| Compound | Space group | Theory | Result |
|---|---|---|---|
| AgScSe₂ | Cm | DFT (r2SCAN) | Ag 4d PDOS per atom integrated over occupied states 9.8; band center ε_4d − E_VBM of occupied Ag states -4.22 eV; Sc 3d PDOS per atom integrated over occupied states 1.6; Se 4p PDOS per atom integrated over occupied states 4.8; band center ε_4p − E_VBM of occupied Se states -3.42 eV |
| TaNi6Al | P63/mmc | DFT (r2SCAN) | Ta 5d PDOS per atom integrated over occupied states 4.1; occupied Ta 5d band center relative to the Fermi level -3.57 eV; Ni 3d PDOS per atom integrated over occupied states 8.9; occupied Ni 3d band center relative to the Fermi level -2.18 eV; Al 3p PDOS per atom integrated over occupied states 2.5; occupied Al 3p band center relative to the Fermi level -4.43 eV |